Calculated properties

Task: estimate the DFT (r2SCAN) result for Ti$_3$FeAs$_2$ (P-4m2).
Answer: density 6.40 g/cm³, energy above competing phases 45 meV/atom, cohesive energy 4.88 eV/atom and states at Fermi level 0.58 per eV per atom

Task: estimate the DFT (r2SCAN) result for a (101)-oriented surface of ZrNb$_5$C$_5$ (C2/m).
Answer: work function 3.69 eV